Calculated properties

HSE06 gives the Ba_Hf-V_O complex in monoclinic HfO₂ (space group P2₁/c, monoclinic) (charge -3, spin 1/2, on the O site with 3 Hf at a mean 2.08 Å, about C1 symmetry, nucleus: O with 4 Hf at 2.13 to 2.23 Å, 5.32 Å from the atom with the most spin) an isotropic part of the ¹⁷O hyperfine tensor of -8.53 MHz, an axial component of the ¹⁷O hyperfine tensor, (A∥ − A_iso)/2 of -0.79 MHz, an electric quadrupole interaction constant eQV_zz/h of O-17 of -1.09 MHz, an EFG asymmetry parameter η of 0.54, a Voronoi spin population of the atom of 0.004 electrons and a net s-electron spin within the atom's projector augmented-wave sphere of 0.001 electrons. r²SCAN on r²SCAN+rVV10 geometries predicts that a C atom (in a molecule with no bond to the surface; bonded to 3 H and O) of intact adsorbed MeOH on fully oxygen-covered TiN(111), with the O adatoms extending the N sublattice and a third of them carrying H (surface concentration Γ = 1.08 nm⁻²) (remark: an idealized termination; the hole is probably overscreened in this small cell; a charge-transfer final state, so the main line may lie higher) has a Bader charge on C in the core-hole state, including the charge of the hole of -0.62 e and an extra electrons in the adsorbate's Bader volumes with the core hole relative to the ground state (overestimate of charge transfer) of 0.44. ωB97X-D3(BJ) predicts that the reactant complex (RC) for the insertion reaction Ta(CH₃)₃Cl₂ + GeH₂ → Ta(GeH₂CH₃)(CH₃)₂Cl₂ in the gas phase (multiplicity = 1) has an interatomic distance R(Ta-C) for the bond cleaved during the reaction of 2.18 Å, a Mayer bond index of the Ta-C bond that the reaction cleaves of 1.13, a Ta–Ge distance (bond formed in the reaction) of 2.83 Å, a Mayer bond order (MBO) of the Ta–Ge bond created during the reaction of 0.45, a Ge–C distance (bond formed in the reaction) of 3.38 Å and a Mayer bond order (MBO) of the Ge–C bond created during the reaction of 0.02. rev-vdW-DF2//r²SCAN+rVV10 predicts that the reaction Zn(C2H5)2(g) → ZnC2H5* + C2H5* (dissociative adsorption; ZnC2H5 goes to the As atom and C2H5 to the Ga atom) at two bonded surface atoms (bare Ga and bare As) on clean GaAs(110) surface (slab model with a 1.35 nm² lateral cell) (remark: not checked against measurements) has a precursor-state adsorption energy before reaction (negative = bound) of -0.71 eV and an energy of the product relative to the separated reactants of -1.29 eV. HSE06 on r²SCAN geometries predicts that an In atom (bonded to 6 O at 2.14 to 2.28 Å) in amorphous In-Ga-Zn-O (In:Ga:Zn = 2:1:3) (quenched, defect-free, sample ID 6) (remark: such values missed their lab check, which had only other elements; a learned potential made the glass) has an indium-115 quadrupolar coupling C_Q of -113 MHz. G0W0@ωB97X-D3(BJ)//ωB97X-D3(BJ) gives gaseous SiMe2(SiMe3) (name: dimethyl(trimethylsilyl)silicon) (remark: not checked against measurements) a vertical ionization energy from occupied level 7 (counted from the HOMO, degenerate levels as one) of 13.9 eV, a vertical ionization energy from occupied level 8 (counted from the HOMO, degenerate levels as one) of 14.3 eV, a vertical ionization energy from occupied level 9 (counted from the HOMO, degenerate levels as one) of 14.6 eV, a vertical ionization energy from occupied level 10 (counted from the HOMO, degenerate levels as one) of 14.8 eV, a vertical ionization energy from occupied level 11 (counted from the HOMO, degenerate levels as one) of 16.1 eV and a vertical ionization energy from occupied level 12 (counted from the HOMO, degenerate levels as one) of 16.4 eV. RPBE predicts that Re_4 cluster adsorbed on Rh(111) (lowest total energy among the structures sampled, no cluster-surface reaction) (remark: the same calculation in r2SCAN+rVV10 missed its lab check) has an E_b = [n E_adatom/slab − E_cluster/slab − (n − 1) E_slab]/n of 0.90 eV, a reaction energy for cluster(N) → cluster(N−1) + isolated adatom, all adsorbed of 1.26 eV, an excess energy per atom relative to the bulk metal of 1.55 eV, an average binding energy per atom of the supported cluster, free-atom reference (positive = bound) of 5.49 eV and an energy to split into supported clusters of 2 and 2 atoms of 2.03 eV. LAK on r²SCAN geometries predicts that an O atom (bonded to 2 In and 2 Zn; 3.00 Å from the defect) at an O vacancy with one H 3.6 Å away (charge -1; as H on metal; the missing O was bonded to 1 In and 3 Zn; the metals nearest to the vacant site are In at 2.0 Å, Zn at 2.1 Å, In at 2.4 Å, In at 2.6 Å and Zn at 3.1 Å) in amorphous oxide of In and Zn in the atomic ratio 1:1 (remark: such values missed their lab check; a learned potential made the glass; it may ionize in a larger cell; metals trap two of the electrons, and in HSE06 such forms are almost never as stable as charge +1) has a C_Q(¹⁷O) of 1.37 MHz.